Computed values

| Formula | Symmetry | Case | Theory | Remark | Result |
|---|---|---|---|---|---|
| cyclo[CCCCHCHCH](ads) → CCHCHCHCC(ads) on Rh(100) | - | - | RPBE//rev-vdW-DF2 | - | intrinsic activation energy of the surface step, from the adsorbed reactant 0.67 eV |
| α-bismuth(III) selenide | - | Sb substituting for Se, Wyckoff 6c, CN = 3 (Bi), d_avg = 2.85 Å, μi = μi(elemental phase) | HSE06 | not checked against measurements | defect formation energy at mid-gap 1.34 eV; lowest-formation-energy charge state at midgap -1 e; formation energy (charge -1, Fermi level at VBM) 1.76 eV |
| gaseous NbF | - | name: niobium monofluoride | binary-encounter-Bethe (BEB) theory on G0W0 levels//ωB97X-D3(BJ) | not checked against measurements | maximum total EI cross section 7.76 Å²; E(σ_max) for electron-impact ionization 68 eV |
| second intermediate in the aqueous cleavage of the Si-N bond of Si(NH2)(OH)2-NHSiH3 (a cluster model of silicon nitride) by HF with H3PO4 | - | 3 further explicit waters, etchant at 1 mol/L, its parts already together, associative path; at this point: adduct | B3LYP-D4/C-PCM | - | silicon–nitrogen separation along the bond to the leaving group 1.963 Å |
| monoclinic hafnia | P2_1/c | defect pair of Lu substituting for Hf and an O vacancy defect, O site, CN = 3 (Hf), d_avg = 2.08 Å, M = 0 μB (q = -1), 1 μB (q = -2) | HISS | the pair isn't bound at some charges; from an extrapolated curve; such values missed their lab check | relaxation energy in charge state -2, from the equilibrium geometry of charge state -1 0.80 eV; Huang-Rhys parameter for charge state -2, from the relaxed geometry of charge state -1 19 |
| H_i near the HfO2/GaAs(001) interface with Ga termination | - | 0.1 Å into the amorphous HfO2 from interface 2, the lower cation-terminated (001) face of GaAs against HfO2, bonded to 1 O at charge +1, bonded to 1 Ga + 1 Hf at charge -1 | HSE06 | one site in one model; one charge is only metastable; the H stays a proton, with its electrons on the stack's own atoms; this method missed its lab check; includes rebonding | vertical transition level relative to the valence band maximum of GaAs, q = 0 → +1 0.18 eV; Franck-Condon shift in the final state of the 0 → +1 charge transition 1.33 eV; offset ΔQ of the potential energy minima in the configuration coordinate diagram, +1/0 11.4 amu^½ Å |
| α-cristobalite SiO2(101) with 4.9 single silanols per nm² | - | O atom (in C4H12NO3Si; bonded to 2 O) of the adsorbed product of the step O-SiMe2(NMe2)* + O3 → O-SiMe(NMe2)(OOOMe)* (earlier: SiMe2(NMe2)2 binds at O-H and loses NMe2 as HNMe2), coverage 0.61 per nm² | r2SCAN ΔSCF on r2SCAN+rVV10 geometries | not checked against measurements; the product may have lower forms | initial-state part of the O 1s shift (relative to O bonded to 2 O in gaseous O3) -4.83 eV |
| wurtzite aluminum nitride | P6_3mc | defect pair of Mg substituting for Al and Zr substituting for Al, charge +1, spin 1/2, about Cs symmetry, nucleus: N with 4 Al at 1.89 Å, 2.9 Å from the atom with the most spin | r2SCAN on HSE06 geometries | in a test radical the isotropic part was over 25% off the all-electron value | isotropic ¹⁴N hfcc 3.53 MHz; dipolar hyperfine coupling T of ¹⁴N (A∥ = A_iso + 2T) 3.48 MHz |
| amorphous Ga-Zn-O with Ga:Zn = 5:1 | - | O atom (bonded to 2 Ga and 1 Zn; 3.86 Å from the defect) at an O vacancy holding two H (charge 0; as two H on metals; the missing O was bonded to 3 Ga; nearest metals Ga at 1.8 Å, Ga at 2.1 Å, Ga at 2.2 Å, Ga at 3.1 Å and Zn at 3.4 Å) | r²SCAN | not checked against measurements; a learned potential made the glass; with the core hole its sign may differ | initial-state chemical shift of the O 1s binding energy from its mean in the defect-free film -0.40 eV; initial-state O 1s core-level binding energy shift relative to the same atom in the defect-free structure -0.03 eV |
| solid C12H37B2N5Si2 (SMILES CN(C)B(N[Si](C)(C)C)N(B(N(C)C)N(C)C)[Si](C)(C)C) | - | molecular crystal, space group P21/c, 4 formula units per primitive cell | PBE0-D4//rev-vdW-DF2 | the same calculation in rev-vdW-DF2 missed its lab check on differences between like compounds; melting and decomposition are ignored | log₁₀[p_vap(25 °C)/Pa] 1.2; log₁₀[p_vap(75 °C)/Pa] 3.5; log₁₀[p_vap(125 °C)/Pa] 5.3; log₁₀[p_vap(175 °C)/Pa] 6.6; T_sub at a vapor pressure of 1 Torr 316 K |
| the reaction Ru(cymene)(tmm)* → Ru(cyclo[C(C(CH3)2)CHCHC(CH3)CHCH])(tmm)* + H* on Ru(0001) precovered with 1.9 tmm per nm² | - | 1.59 nm² cell, cymene: p-cymene, tmm: trimethylenemethane | harmonic transition-state theory on RPBE//rev-vdW-DF2 | the barrier may be too high, as the path starts above the reactants' lowest state; any barrier to entering the layer is left out; may be too fast, as any rise to the separated fragments isn't counted | log10 of the reactive sticking coefficient at 300 °C, neglecting site blocking by the layer -37.7 |
| amorphous indium gallium zinc oxide with an atomic ratio of In:Ga:Zn = 1:1:4 | - | O atom (bonded to 2 In and 1 Ga; 3.36 Å from the defect) at an O vacancy with one H 4.2 Å away (charge -1; as H on metal; the missing O was bonded to 4 Zn; the metals nearest to the vacant site are Zn at 1.5 Å, Zn at 1.7 Å, In at 2.1 Å, Zn at 2.7 Å and Zn at 3.3 Å) | r²SCAN | such values missed their lab check; a learned potential made the glass; it may ionize in a larger cell; metals trap two of the electrons, and in HSE06 such forms are almost never as stable as charge +1 | ¹⁷O quadrupolar coupling constant C_Q 4.74 MHz; electric-field-gradient (EFG) asymmetry η 0.17 |
| adsorbate-free Mo(110) | - | O atom (bonded to C and Hf, and to Mo of the surface; one of 3 alike) of intact adsorbed Hf(OiPr)4, adsorbate coverage of 0.65 per nm² | r2SCAN ΔSCF on r2SCAN+rVV10 geometries | not checked against measurements | core-level O 1s binding-energy shift (relative to O bonded to C and Hf in gaseous Hf(OiPr)4, after adding the adsorbate-free surface's work function) -0.42 eV; initial-state part of the O 1s shift (relative to O bonded to C and Hf in gaseous Hf(OiPr)4, after adding the adsorbate-free surface's work function) 1.93 eV; final-state (screening) part of the O 1s shift (relative to O bonded to C and Hf in gaseous Hf(OiPr)4, after adding the adsorbate-free surface's work function) -2.35 eV |
| the gas-phase reaction MoH2Cp2 + SiF(OH)(OSiH3)2 → MoH(OSiF(OSiH3)2)Cp2 + H2 | - | second reactant: a molecular model of a silanol beside a fluoride; surface modeled: silica | ωB97M-V//ωB97X-D3(BJ) | not checked against measurements | enthalpy of reaction at 298 K -19.1 kJ mol⁻¹; reaction Gibbs energy ΔrG at 100 °C and 1 bar 15.3 kJ mol⁻¹; reaction Gibbs energy ΔrG at 200 °C and 1 bar 24.4 kJ mol⁻¹; reaction Gibbs energy ΔrG at 300 °C and 1 bar 33.3 kJ mol⁻¹; reaction Gibbs energy ΔrG at 400 °C and 1 bar 42.0 kJ mol⁻¹ |
| fragmentation of surface-bound Al(CH3CH(CH2)CH3)(CH2CHCH2) into Al(CH2CHCH2) and CH3CH(CH2)CH3 adsorbates on the aluminum-terminated (10-11) facet of Ni2Al3 | - | - | RPBE//rev-vdW-DF2 | this method puts whole depositions too far uphill | reaction energy at infinite separation of the adsorbed species -0.22 eV |
| ZB gallium arsenide | - | defect pair of Si substituting for Ga and a H interstitial defect, charge +1, spin 1/2, about C3v symmetry, nucleus: Ga with 4 As at 2.44 to 2.46 Å, 5.88 Å from the atom with the most spin, mean of 3 alike | PBEsol on HSE06 geometries | this charge is never the stable one; the isotropic part lacks core polarization | isotropic hyperfine parameter a(⁶⁹Ga) 54.5 MHz; anisotropic part (A∥ − a_iso)/2 of the ⁶⁹Ga hyperfine interaction 3.56 MHz |
| amorphous In-Ga-O with In:Ga = 1:2 | - | In atom (bonded to 5 O; 3.85 Å from the defect) at interstitial H (charge -1; as a hydroxyl; nearest metals Ga at 2.5 Å, Ga at 2.6 Å, In at 2.7 Å, In at 3.2 Å and Ga at 3.2 Å) | LAK on r2SCAN geometries | such values missed their lab check, which had only other elements; a learned potential made the glass; metals trap two of the electrons, and in HSE06 such forms are almost never as stable as charge +1; the sign means little, as η is near 1 | QCC C_Q for In-115 -106 MHz |
| chlorine loss from adsorbed SiCl3CH3 (SiCl3CH3* → SiCl2CH3* + Cl*) on the Mo/Si-terminated (110) slab of tetragonal MoSi2 | - | - | optB88-vdW//rev-vdW-DF2 | the same calculation in rev-vdW-DF2 missed its lab check; the saddle has no imaginary mode on a rigid slab | intrinsic activation energy of the surface step, from the adsorbed reactant 0.47 eV; ETS relative to the gas-phase reactant -1.26 eV |
| β-Si3N4(0001) with 6.0 OH and 6.0 NH per nm² | - | etch step (*N)2(*NH)SiF + HF(g) + NH3(g) → (*N)(*NH)SiF2 + *NH + NH3(g) (HF breaking the Si-N back bond (to *N), with NH3 as the proton's relay), 1.50 nm² cell | HSE06-D3(BJ)//r2SCAN+rVV10 | r2SCAN+rVV10 missed its lab check on barriers; a proton is already shared or passed in the adsorbed state; the surface is metastable, as it has a lower form | energy barrier from the adsorbed reactants to the transition state 1.22 eV |
| hexagonal gallium nitride | - | defect pair of Mg substituting for Ga and Mn substituting for Ga, charge +1, spin 1, about Cs symmetry, nucleus: Ga with 4 N at 1.89 to 2.06 Å, 3.24 Å from the atom with the most spin, mean of 2 alike | DD-PBE0 on HSE06 geometries | the isotropic part lacks core polarization | isotropic hyperfine parameter a(⁶⁹Ga) 23.5 MHz; anisotropic part (A∥ − a_iso)/2 of the ⁶⁹Ga hyperfine interaction 1.78 MHz |
| polar orthorhombic HfO2 (space group Pca2_1) with 9.38% of the cations replaced by Sc and 9.38% by V | - | at zero stress, single quasirandom Hf26Sc3V3O64 supercell without domain walls, tensor axes: 1 long axis, 3 along P (P = 0 in fluorite) | r2SCAN+rVV10 | not checked against measurements; functionals disagree widely | piezoelectric coefficient e33 -1.85 C/m² |
| reaction Si2Cl6* → 2 SiCl3* on Si-terminated IrSi(011) (axes b < a < c) precovered with 7.6 Cl per nm² | - | surface cell area 1.57 nm² | harmonic transition-state theory on RPBE//rev-vdW-DF2 | the layer rearranges into a higher form than its reference, and a lower one may exist; only an estimate, as no saddle converged; may be too fast, as any rise to the separated fragments isn't counted | log10 of the reactive sticking coefficient at 300 °C, neglecting site blocking by the layer -59.2 |
| the second transition state in the aqueous cleavage of the Si-C bond of Si(OSiH3)2(OH)-CH3 (a cluster model of a low-k organosilicate) by water (helped by ethylenediamine) | - | 3 further explicit waters, etchant at 1 mol/L, associative path; at this point: Si-C breaks and H transfer | ωB97M-V/SMD//B3LYP-D4 | - | Si-C Wiberg bond order (bond to the leaving group) 0.23; IAO atomic charge at the Si centre 1.85 e; IAO charge on the leaving C -1.01 e |
| ZnInGaO4 | R3m | Co on In's site | DD-RSH-CAM | this charge state isn't settled | shortest Co–O separation, defect charge -1 2.18 Å; distance of the Co atom from the lattice site, charge -1 0.00 Å |